First-principles data

* lead vacancy point defect sitting on the 180° wall between ferroelectric domains, wall plane (110), in the tetragonal phase of PbTiO3, epitaxially strained to SrTiO3 (a and b fixed), charge state q = -2, defect at fractional coordinates (0, 0, 0) of the non-polar parent cell, one defect per 91 Å² of wall: r2SCAN on r2SCAN+rVV10 geometries (remark: not checked against measurements; uncorrected for its images' field, which can attract the wall) defect–domain-wall binding energy (positive = attractive) 0.109 eV, absolute domain-to-domain energy difference of the defect 0.000 eV
* La in place of Hf at the 180° domain wall on (010) in polar orthorhombic (Pca21) Hf0.5Zr0.5O2, with the tetragonal pattern kept and the polar layers in register, cations ordered in planes that alternate along c, at +1% biaxial strain across the polar axis, charge -1, defect at (0, 0, 0) of the non-polar parent's cell, one defect per 53 Å² of wall: r2SCAN on r2SCAN+rVV10 geometries (remark: not checked against measurements; uncorrected for its images' field, which can attract the wall) defect–domain-wall binding energy (positive = attractive) 0.143 eV, absolute domain-to-domain energy difference of the defect 0.000 eV
* Hf substituting for Zr at the 180° domain wall on (100) in ferroelectric orthorhombic (Pca2_1) Hf0.5Zr0.5O2, domains sharing one tetragonal pattern with their polar layers in register, cation types alternating plane by plane along c, charge 0, defect site (0.5, 0, 0.5) of the paraelectric parent cell, wall coverage of one defect per 51 Å²: PBEsol on r2SCAN+rVV10 geometries (remark: not checked against measurements; the fixed cell favours places midway through a step) defect–domain-wall binding energy (positive = attractive) 0.002 eV
* (11-20) 180° domain wall decorated with a nitrogen vacancy in wurtzite AlN, defect in the +3 charge state, armchair inversion domain wall, 1 defect/107 Å² of wall: PBEsol on r2SCAN+rVV10 geometries (remark: not checked against measurements; uncorrected for its images' field, which can attract the wall) defect–domain-wall binding energy (positive = attractive) 0.313 eV, absolute domain-to-domain energy difference of the defect 0.000 eV
* paired Sc_Al substituents at the 180° DW on (10-10) in wz-AlN, zigzag-type inversion domain wall (IDB*), charge 0, defect occupying (0.333, 0.667, 0) and (-0.667, -0.333, 0) of the non-polar reference cell, one per 185 Å² of wall: HSE06 on r2SCAN+rVV10 geometries (remark: not checked against measurements) defect–domain-wall binding energy (positive = attractive) 0.077 eV, absolute domain-to-domain energy difference of the defect 0.000 eV